Computed values

formula & space group & method & result \\
\hline
Na2WTe4O12 & C2/c & DFT-r2SCAN & elastic stiffness C11 98.3 GPa; elastic stiffness C12 39.9 GPa; elastic stiffness C13 26.8 GPa; elastic stiffness C22 58.4 GPa; elastic stiffness C23 12.7 GPa; elastic stiffness C33 62.7 GPa \\
Sc$_6$As$_2$Se$_3$S & C2/m, monoclinic & DFT-r2SCAN & elastic stiffness C46 -10.1 GPa \\
Mg$_8$Al$_3$ & P-1, triclinic & DFT-r2SCAN & elastic stiffness C44 20.4 GPa; elastic stiffness C55 22.6 GPa; elastic stiffness C66 20.7 GPa; elastic stiffness C14 1.2 GPa; elastic stiffness C15 3.8 GPa; elastic stiffness C16 1.0 GPa \\
orthorhombic perovskite lanthanum gallate & - & DFT-r2SCAN & elastic stiffness C44 104 GPa; elastic stiffness C55 74.4 GPa; elastic stiffness C66 96.7 GPa \\
LaHfTa$_3$O$_{11}$ & C2, monoclinic & DFT-r2SCAN & elastic stiffness C44 85.7 GPa; elastic stiffness C55 86.4 GPa; elastic stiffness C66 45.6 GPa; elastic stiffness C15 -2.0 GPa; elastic stiffness C25 1.2 GPa; elastic stiffness C35 -0.7 GPa \\
Ca$_3$MnFe$_2$O$_8$ & P2$_1$, monoclinic & r2SCAN+U & elastic stiffness C44 77.1 GPa; elastic stiffness C55 79.0 GPa; elastic stiffness C66 61.2 GPa; elastic stiffness C15 -0.3 GPa; elastic stiffness C25 -1.0 GPa; elastic stiffness C35 0.5 GPa \\
NpO2F2 & R-3m & r2SCAN+rVV10 & elastic stiffness C11 166 GPa; elastic stiffness C12 124 GPa; elastic stiffness C13 8.0 GPa; elastic stiffness C33 17.9 GPa; elastic stiffness C44 14.8 GPa; elastic stiffness C14 5.0 GPa \\
Sc3Ru2In3 & P-62m & DFT-r2SCAN & elastic stiffness C11 165 GPa; elastic stiffness C12 86.2 GPa; elastic stiffness C13 66.5 GPa; elastic stiffness C33 143 GPa; elastic stiffness C44 44.0 GPa \\
BiPtSe & P213 & DFT-r2SCAN & elastic stiffness C11 157 GPa; elastic stiffness C12 72.5 GPa; elastic stiffness C44 31.7 GPa \\
ScTiSnN & P-3m1, trigonal & DFT-r2SCAN & elastic stiffness C11 247 GPa; elastic stiffness C12 80.4 GPa; elastic stiffness C13 66.5 GPa; elastic stiffness C33 262 GPa; elastic stiffness C44 83.4 GPa; elastic stiffness C14 -3.9 GPa \\
TeSe$_2$ & R-3m, rhombohedral & r2SCAN+rVV10 & elastic stiffness C11 82.6 GPa; elastic stiffness C12 23.2 GPa; elastic stiffness C13 14.3 GPa; elastic stiffness C33 32.6 GPa; elastic stiffness C44 10.0 GPa; elastic stiffness C14 -4.0 GPa \\
LiHC2O2 & P-1 & DFT-r2SCAN & elastic stiffness C11 57.7 GPa; elastic stiffness C12 21.3 GPa; elastic stiffness C13 34.4 GPa; elastic stiffness C22 72.8 GPa; elastic stiffness C23 23.5 GPa; elastic stiffness C33 138 GPa \\
Sr$_2$SnGeTe$_4$ & P2/m, monoclinic & r2SCAN+rVV10 & elastic stiffness C11 72.9 GPa; elastic stiffness C12 18.1 GPa; elastic stiffness C13 32.3 GPa; elastic stiffness C22 72.5 GPa; elastic stiffness C23 32.3 GPa; elastic stiffness C33 67.8 GPa \\
Ba2Zn3AlSn4 & P-4m2 & DFT-r2SCAN & elastic stiffness C11 73.3 GPa; elastic stiffness C12 46.3 GPa; elastic stiffness C13 30.4 GPa; elastic stiffness C33 92.3 GPa; elastic stiffness C44 41.7 GPa; elastic stiffness C66 30.3 GPa \\
(VO)$_2$(SeO$_3$)$_2$·5H$_2$O & C2/c, monoclinic & r2SCAN+U+rVV10 & elastic stiffness C44 18.2 GPa; elastic stiffness C55 13.9 GPa; elastic stiffness C66 14.6 GPa; elastic stiffness C15 5.4 GPa; elastic stiffness C25 0.3 GPa; elastic stiffness C35 -0.3 GPa \\
CdSbI & P21/m & r2SCAN+rVV10 & elastic stiffness C44 15.4 GPa; elastic stiffness C55 6.7 GPa; elastic stiffness C66 7.6 GPa; elastic stiffness C15 7.1 GPa; elastic stiffness C25 3.9 GPa; elastic stiffness C35 4.3 GPa \\
Sc4CoCu2 & Cmmm & DFT-r2SCAN & elastic stiffness C44 66.6 GPa; elastic stiffness C55 35.1 GPa; elastic stiffness C66 34.3 GPa \\
V$_7$Ru & I4/mmm, tetragonal & DFT-r2SCAN & elastic stiffness C11 278 GPa; elastic stiffness C12 210 GPa; elastic stiffness C13 162 GPa; elastic stiffness C33 324 GPa; elastic stiffness C44 31.3 GPa; elastic stiffness C66 104 GPa \\
TaFe$_4$ & I4/m, tetragonal & DFT-r2SCAN & elastic stiffness C16 5.7 GPa \\
Er(NO3)3 & P21/c & r2SCAN+rVV10 & elastic stiffness C46 -0.3 GPa \\
Co2P & Pm & DFT-r2SCAN & elastic stiffness C11 355 GPa; elastic stiffness C12 145 GPa; elastic stiffness C13 198 GPa; elastic stiffness C22 335 GPa; elastic stiffness C23 144 GPa; elastic stiffness C33 356 GPa \\
C$_9$H$_9$NO$_2$ & P-1, triclinic & r2SCAN+rVV10 & elastic stiffness C11 19.5 GPa; elastic stiffness C12 14.3 GPa; elastic stiffness C13 9.0 GPa; elastic stiffness C22 25.0 GPa; elastic stiffness C23 7.4 GPa; elastic stiffness C33 25.3 GPa \\
Rh$_2$VGe & I4/mmm, tetragonal & DFT-r2SCAN & elastic stiffness C11 297 GPa; elastic stiffness C12 188 GPa; elastic stiffness C13 180 GPa; elastic stiffness C33 344 GPa; elastic stiffness C44 98.3 GPa; elastic stiffness C66 146 GPa \\
Y2Rh3Si5 & C2/c & DFT-r2SCAN & elastic stiffness C46 -8.5 GPa \\